At the WC level, Mo4AlS8 (F-43m) shows a mean density of states in a window of roughly ±0.4 eV centred on E$_{F}$ of 0.525 states/eV per atom. According to DFT (PBEsol), orthorhombic F$_{4}$MnPd (Cmmm) (alternating spin-up and spin-down (010) planes) has a mean density of states in a window of roughly ±0.4 eV centred on E$_{F}$ of 0.551 states/eV per atom and a maximum atom-resolved spin moment of 3.496 μ_B.